{"compound": "monoclinic HfO2", "system": "complex formed by Ta replacing Hf and Si replacing Hf (Ta_{Hf}–Si_{Hf}), charge 0, spin 1/2, about C1 symmetry, nucleus: Hf with 7 O at 2.04 to 2.24 Å, 3.46 Å from the atom with the most spin", "method": "r²SCAN on HSE06 geometries", "remark": "hardly checked against measurements for such a metal; the isotropic part lacks core polarization", "isotropic hyperfine coupling constant of ¹⁷⁷Hf [MHz]": 14.0, "axial part (A∥ − A_iso)/2 of the ¹⁷⁷Hf hyperfine tensor [MHz]": 0.92}
{"compound": "HfZrO4", "space_group": "Pc", "system": "Al on Hf's site next to Sc on Hf's site, polar orthorhombic phase, Hf and Zr in alternate (001) planes, charge -1, spin 1/2, about C1 symmetry, nucleus: Hf with 7 O at 2.03 to 2.31 Å, 4.81 Å from the atom with the most spin", "method": "DD-PBE0 on HSE06 geometries", "remark": "this charge is never the stable one; the isotropic part lacks core polarization", "isotropic hyperfine coupling constant of ¹⁷⁷Hf [MHz]": 2.76, "axial part (A∥ − A_iso)/2 of the ¹⁷⁷Hf hyperfine tensor [MHz]": 0.50}
{"compound": "hafnon (HfSiO4)", "system": "complex formed by Ti replacing Hf and Al replacing Si (Ti_{Hf}–Al_{Si}), charge +2, spin 3/2, about C1 symmetry, nucleus: Hf with 8 O at 2.05 to 2.31 Å, 4.05 Å from the atom with the most spin", "method": "DD-PBE0 on HSE06 geometries", "remark": "hardly checked against measurements for such a metal; the isotropic part lacks core polarization", "isotropic hyperfine coupling constant of ¹⁷⁷Hf [MHz]": -6.17, "axial part (A∥ − A_iso)/2 of the ¹⁷⁷Hf hyperfine tensor [MHz]": 0.22}